{"compound": "FeB (iron monoboride)", "space_group": "Cmcm, No. 63", "method": "DFT-PBEsol", "total magnetic moment per atom [μB per atom]": 0.7, "observed": "FeB (Pnma): saturation moment per atom 0.56 μB (extrapolated to 0 K)"}
{"compound": "CoFe3", "space_group": "P4/mmm", "system": "(110) surface, 5.9 Å film", "method": "PW91", "total magnetic moment per atom [μB per atom]": 2.4}
{"compound": "TaTiO4", "space_group": "Cmmm", "method": "vdW-DF-C09", "total magnetic moment per atom [μB per atom]": 0.1}
{"compound": "MnSb", "space_group": "P63/mmc", "system": "(11-20) surface, 4.0 Å film", "method": "DFT-PBE", "total magnetic moment per atom [μB per atom]": 1.5}
{"compound": "L10 NiPd(110)", "space_group": "P4/mmm, No. 123", "system": "9.4 Å slab", "method": "DFT-PBE", "total magnetic moment per atom [μB per atom]": 0.6}
{"compound": "La2NiS4(100)", "space_group": "I4/mmm, No. 139", "system": "7.0 Å slab", "method": "DFT-PBE", "total magnetic moment per atom [μB per atom]": 0.1}
{"compound": "CaMnBi2(100)", "space_group": "P4/nmm, No. 129", "system": "6.8 Å slab", "method": "DFT-PBEsol", "remark": "not the ground state", "total magnetic moment per atom [μB per atom]": 0.6}
{"compound": "Co (cobalt)", "system": "film, in (0001) orientation,, thickness ≈ 10 Å, Ni substituted for the outermost Co", "method": "DFT-PBE", "total magnetic moment per atom [μB per atom]": 1.2}